We ran DD-PBE0 on HSE06 geometries on a Ga dopant on a Ge site next to a missing O atom in rutile GeO$_2$ (charge 0, spin 1/2, about Cs symmetry, nucleus: Ge with 5 O at 1.79 to 1.85 Å, 3.63 Å from the atom with the most spin) (remark: this charge is never the stable one) and found that its ⁷³Ge NQCC (eQV_zz/h) is -25.4 MHz and its integrated spin magnetization in the atom's Voronoi volume is 0.063 electrons.